When hexagonal AlHf$_{4}$C$_{2}$Te (P-6m2, hexagonal) is calculated with GGA-PBEsol, the volume is 16.7 Å³/atom.